With DFT-HSE06, we obtain for a (010) slab of lanthanum yttrium scandium oxide (LaY₂ScO₆) (Cm, monoclinic) (3.7 Å film) a computed bandgap of 4.26 eV.
With BEEF-vdW, we obtain for CuAgBaSeS (C2/m, monoclinic) an E_form of -0.93 eV atom⁻¹.